Computed values

| compound | space group | case | theory | remark | result |
|---|---|---|---|---|---|
| In-Ga-Zn oxide (amorphous, 5:1:6 metal atomic ratio) | - | Zn atom (bonded to 4 O; 2.28 Å from the defect) at an O vacancy holding two H (charge +2; as one H on metal and a hydroxyl; the missing O was bonded to 1 In and 3 Zn; nearest metals Zn at 1.8 Å, In at 2.0 Å, Zn at 2.4 Å, Zn at 2.4 Å and In at 3.6 Å) | r2SCAN meta-GGA | not checked against measurements; a learned potential made the glass; includes a lasting rearrangement of the glass; without the cell's charged background, about 0.2 eV higher per unit of positive charge; with the core hole its sign may differ | initial-state Zn 1s core-level shift (CLS) from the mean Zn binding energy in the defect-free film 0.33 eV; initial-state contribution to the Zn 1s binding energy shift, referenced to the same atom with no defect present 0.34 eV |
| amorphous SiCN:H dielectric whose H atomic fraction is 21% (represented by Si₄₆N₃₂C₂₆H₂₈) | - | reaction Si-H + HF → Si-F + H2 of one molecule with one Si-H bond, at one 1.47 Å bond picked for a low transition state, with the attacked Si bonded to 1 H, 2 N and 1 C, and the leaving H to 1 Si, with the molecule beside it, before it reacts | r²SCAN+rVV10 | the glass is a bond-switching model | Si(attacked)–H(leaving) distance 1.48 angstrom; Si···F separation of the attacked centre and the guest molecule's F 3.18 angstrom; r(F_mol···H_transferred) 0.97 angstrom; interatomic distance from the departing H to the transferring H 1.31 angstrom |
| the aqueous cleavage of the Sn-O bond of Sn(OH)2F-OSn(OH)3 (a cluster model of SnO2) by water | - | 3 further explicit waters, in pure water, hydrolysis | ωB97M-V/C-PCM//B3LYP-D4 | this method missed its lab check; includes the metal's uptake of water; the metal may hold too few waters; forms with a further bridge, which can be much lower, were left out | Gibbs free energy of the reactant complex relative to the separated reactants at 25 °C -117.6 kJ/mol; G(TS) − ΣG(isolated reactants) for Sn–O bond cleavage at 25 °C -78.8 kJ/mol; Gibbs free energy of the product complex relative to the separated reactants at 25 °C -81.4 kJ/mol |
| 4H-silicon carbide | #186 | carbon self-interstitial (Cᵢ), overall spin moment 2 μB when the defect charge is 0, 1 μB when it is -1, metastable arrangement when it is -1 | HISS + one-dimensional multiphonon theory with HSE06 coupling | the spin is unsure; such values missed their lab check badly, and real capture can be far faster | electron-capture cross section of the 0 charge state at 300 K, direct multiphonon process 1.8e-15 cm² |
| the reaction Ru(CH3CH)Cp(CO)2* → RuCp(CO)2* + CH3CH* on Ru(0001) | - | - | optB88-vdW//rev-vdW-DF2 | the same calculation in rev-vdW-DF2 missed its lab check; the barrier may be too low, as DFT didn't follow the whole path | activation barrier relative to the adsorbed reactant 0.07 eV |
| α-MoSi2 | I4/mmm | Cd on Mo's site | RPBE | not checked against measurements | relaxation volume 10.3 Å3; strain derivative of the formation energy under tensile biaxial strain in the (001) plane -257 meV/%; strain derivative of the defect formation energy under uniaxial tension along [100] -97 meV/% |
| a-InGaZnO₄ at a low density of 4.75 g/cm³ | - | Zn atom (bonded to 4 O; to 5 O without the defect; 2.53 Å from the defect) at an O vacancy (charge +2; the missing O was bonded to 1 In, 1 Ga and 1 Zn; nearest metals Ga at 2.1 Å, In at 2.5 Å, Zn at 2.5 Å, In at 3.3 Å and Ga at 3.4 Å) | HSE06 on r²SCAN geometries | such values missed their lab check; a learned potential made the glass | nuclear quadrupole coupling constant C_Q of ⁶⁷Zn -16.9 MHz |
| 2×1-reconstructed Si₀.₅Ge₀.₅(100) surface, one H per dimer atom | - | etch step (*Ge)2GeF2 + HF(g) + H2O(g) → (*Ge)GeF3 + *GeH + H2O(g) (HF breaking the Ge-Ge back bond, with H2O as the proton's relay; once the site has reacted with 1 HF), in-plane supercell area: 1.22 nm2 | transition-state theory on ωB97M-V//r²SCAN+rVV10 | r2SCAN+rVV10 missed its lab check on barriers; one random arrangement of the alloy | log10 of the surface reaction rate constant in s⁻¹ at 25 °C, from the adsorbed state -19.1; log10 of the surface reaction rate constant in s⁻¹ at 250 °C, from the adsorbed state -5.7; log10 of the surface reaction rate constant in s⁻¹ at 600 °C, from the adsorbed state 1.4 |